First-principles data

compound  symmetry  system  functional  remark  result
Al2Co3Mo3(10-10) surface  R32  8.0 Å slab  HSE06  doubtful: it includes the strain energy of another functional's geometry  specific surface energy 2.43 J m⁻²
HgCsBrI2(001) surface  P21/m  8.2 Å slab  r2SCAN  -  specific surface energy 0.06 J m⁻²
NbTa7C4  P3m1  Ge(C) (site 4 of 4), 1/16 substitution  r2SCAN+SOC  doubtful  energy of substitution 5.24 eV
PdLaSb2(100) surface  P4/nmm  6.7 Å slab  PBEsol  -  mean NN distance 2.886 Å; slab thickness d between the centres of the outermost atoms 4.838 Å; shortest nearest-neighbor distance 2.607 Å